Simulation summary

compound & symmetry & method & remark & net magnetization [μB/atom] \\
\hline
C24Ga4Li11 & P-3m1 & r²SCAN+rVV10 & - & 0.00 \\
GeSiO4 & C2221 & r2SCAN & - & 0.00 \\
V3Ni9Cu2 & Cmmm & r2SCAN & - & 0.00 \\
Ca3ErLiO5 & Cc & r2SCAN & 4f moments left out & 0.00 \\
I2Mo2Te & Cmcm & optB86b-vdW & - & 0.00 \\
AlNaTe2 & I4/mcm & r²SCAN+rVV10 & - & 0.00 \\
La2O4Pb & R-3m & r2SCAN & - & 0.00 \\
HgPbS2 & Fd-3m & r²SCAN+rVV10 & - & 0.00 \\
AsMg3N & P63/mmc & r2SCAN & - & 0.00 \\
C5N18Na2Th8 & I4/mmm & r2SCAN & - & 0.00 \\
As32Cd16Ge15Th & P-4 & HSEsol & - & 0.00 \\
GaGe2O16SbTi4 & Pmma & r²SCAN+rVV10 & - & 0.00 \\
La3Y2Ge3 & P63/mcm & r2SCAN & the magnetic order is undecided & 0.31 \\
Fe3Ru & Fm-3m & r2SCAN & - & 2.32 \\
AlCoReSi & F-43m & r2SCAN & - & 0.00 \\
Ni11O32V8 & P-1 & r²SCAN+U & the magnetic order is undecided & 0.39 \\